Simulation summary

DFT-r2SCAN predicts that CeMn3Rh3As4 in P-6m2 has a maximum on-site magnetic moment of 3.69 Bohr magnetons, a saturation magnetic polarisation J_s of 0.00 T, a modulus of the electron spin polarization P(E_F) of 0.0 % and a FM stabilisation energy against the most favourable competing order of -92 meV per magnetic atom. r2SCAN+U gives Mn3Fe2O6 in C2/m a magnetic moment per atom of 0.45 μB/atom. DFT-PBE predicts that NaZr4S8 in F-43m has a ΔE_f of -1.54 eV per atom. DFT-HSE06 predicts that RbLiMnO2 in I-4m2 has a calculated band gap E_g of 2.53 eV. r2SCAN+rVV10 gives NaInS2 in Cm a relative mass loss Δm/m_0 for the first S removal step of 19.1 %. DFT-HSE06 gives Cu3ScS3 in P-31c a calculated smallest direct gap of 2.20 eV. In the lab, Cu3ScS3 (trigonal, P-3) shows a band gap of 1.86 eV (thermal gap from conductivity). G0W0 from r2SCAN predicts that PdO2 in P63mc (start: r²SCAN) has a min. E_g^dir (G0W0, r2SCAN start) of 2.47 eV and a ΔE_g (direct minus fundamental, G0W0 from r²SCAN) of 0.39 eV. r2SCAN+U+rVV10 gives Mo3O3Cl11 in P1 a mean atomic volume of 24.1 Å^3/atom.